Q: What does B3LYP-D4/C-PCM give for the second intermediate in the aqueous cleavage of the Si-O bond of SiF3-OSiH3 (a cluster model of SiO2) by water (helped by NH4⁺) (3 further explicit waters, etchant at 1 mol/L, associative path; at this point: adduct)?
A: The Si-O bond distance (bond to the leaving group) is 1.665 angstrom.

Task: estimate the B3LYP-D4/C-PCM with no outer waters result for the [Ru(C₂O₄)₂(H₂O)₂]⁻ anion in water (octahedral, doublet, ligand bound by 4 carboxyl O; ligand, in any protonation state: oxalate).
Answer: O–H distance for the bond involving the most positive hydrogen atom 0.973 angstrom, zero point energy EZP 273.7 kJ mol⁻¹ and coordination number of Ru 6

Task: estimate the HSE06 on r2SCAN+rVV10 geometries result for a free-standing (100) slab of polar orthorhombic (Pca21) HfO₂ with 6 cation layers (polar along c, each face carrying 1 NH in place of 1 O per 25 Å²) (remark: this method missed its lab check; sensitive to the arrangement of H; the k-mesh can miss a band edge).
Answer: ionisation potential from the bulk valence band maximum averaged over the two faces 7.67 eV

Q: What does r2SCAN give for a Ga atom (bonded to 4 O; 3.69 Å from the defect) at an O vacancy holding two H (charge +2; as one H on metal and a hydroxyl; the missing O was bonded to 2 In, 1 Ga and 1 Zn; nearest metals Ga at 1.7 Å, In at 2.2 Å, Zn at 2.6 Å, In at 2.7 Å and Ga at 3.7 Å) in a-InGaZnO (In:Ga:Zn = 1:3:2) (remark: such values missed their lab check; a learned potential made the glass)?
A: The gallium-71 quadrupolar coupling C_Q is -18.3 MHz and the electric-field-gradient (EFG) asymmetry η is 0.35.

Q: What does HSE06-D3(BJ)//r2SCAN+rVV10 give for the reaction [C11H19O2]* + MoCl5 → Cl* + [C11H19O2]MoCl4* at a full inhibitor layer of 2,2,6,6-tetramethyl-3,5-heptanedione (enol) (bound by Hthd + OH* → C11H19O2* + H2O; 1.4 per nm²), less one molecule per cell, on amorphous SiO₂ with 4.1 OH/nm² (simulation cell cross-section 1.45 nm²) (remark: not checked against measurements; from a constrained structure, not a true saddle; one patch of a glass that a learned potential made; the slab has a lower form)?
A: The energy of the transition state with respect to the separated reactants is 3.05 eV and the surface reaction barrier starting from the adsorbed state is 4.35 eV.

Task: estimate the RPBE//r2SCAN+rVV10 result for the reaction O-H* + GaMe3 → O-GaMe2* + CH4 (first ligand exchange) on silicon (100)-(2×1) surface passivated with one OH and one H per dimer, OH groups in a line on one side of the dimer row (periodic surface cell, 1.18 nm²) (remark: not checked against measurements).
Answer: precursor-state adsorption energy before reaction (negative = bound) 0.21 eV, energy change on going from the separated reactants to the separated products -1.04 eV and ΔE_rxn from the separated reactants to the adsorbed products, prior to desorption -0.75 eV

Task: estimate the rev-vdW-DF2 result for atomic F adsorbed on bare TiN(111), ending in Ti (1.08 adsorbates per nm²).
Answer: shortest F_ads–Ti_surf bond distance 2.14 angstrom

Q: What does B2GP-PLYP-D3(BJ)//ωB97X-D3(BJ) give for the gas-phase dissociative electron attachment e⁻ + PH2(vinyl) → PH2 + C2H3⁻ (remark: not checked against measurements)?
A: The thermodynamic threshold energy at 0 K is 2.79 eV.